Computed values

| Compound | Symmetry | System | Functional | Remark | Result |
|---|---|---|---|---|---|
| PtS | #194 | - | TPSS | - | density of states within about 0.2 eV of the Fermi level 0.543 states/eV per atom |
| Hf5Al2C3 | R-3m | -2.4% uniaxial strain along [11-20] | DFT (PBE) | doubtful | density of states within about 0.2 eV of the Fermi level 0.252 states/eV per atom |
| Ni2Al | #164 | +2% biaxial (11-20) strain at constant perpendicular cell length | DFT-LDA | - | density of states within about 0.2 eV of the Fermi level 0.533 states/eV per atom; energy relative to the unstrained cell 11.96 meV/atom; mean in-plane stress, positive in tension 8.520 GPa |
| AlBNAs | P3m1 | - | rev-vdW-DF2 | - | density of states within about 0.2 eV of the Fermi level 0.133 states/eV per atom |
| W2Mo2Ru3Rh | #6 | -2.4% axial strain in the [100] direction | DFT (PBEsol) | - | density of states within about 0.2 eV of the Fermi level 0.799 states/eV per atom; energy relative to the unstrained cell 9.389 meV/atom; uniaxial stress, positive in tension -8.295 GPa |
| Hf2VSe6 | - | two-dimensional structure | DFT (PBE) | - | density of states within about 0.2 eV of the Fermi level 0.526 states/eV per atom; spin polarisation near the Fermi level 82.88 %; largest spin moment on one atom 1.218 μB |
| Hf3Nb3C4 | #156 | - | rSCAN | - | density of states within about 0.2 eV of the Fermi level 0.594 states/eV per atom |
| GaAl7 | #123 | - | optB86b-vdW | doubtful | density of states within about 0.2 eV of the Fermi level 0.374 states/eV per atom |
| RbVO2 | #123 | lattice parameters set to KVO2 values | SCAN | - | density of states within about 0.2 eV of the Fermi level 0.602 states/eV per atom; mean Fermi velocity 2.441 10⁵ m/s; spin polarisation near the Fermi level 100 %; largest spin moment on one atom 2.456 μB |
| LiVO2 | #166 | -1% axial strain in the [0001] direction | DFT (PBEsol) | - | density of states within about 0.2 eV of the Fermi level 0.524 states/eV per atom; mean Fermi velocity 2.864 10⁵ m/s; energy relative to the unstrained cell 0.699 meV/atom; uniaxial stress, positive in tension -2.457 GPa |
| VGeSi | #107 | lattice parameters set to WGeSi values | DFT (PBEsol) | - | density of states within about 0.2 eV of the Fermi level 0.446 states/eV per atom; mean Fermi velocity 4.752 10⁵ m/s |
| LaIn2Bi2As | #187 | P = 1 GPa | TPSS | doubtful | density of states within about 0.2 eV of the Fermi level 0.121 states/eV per atom |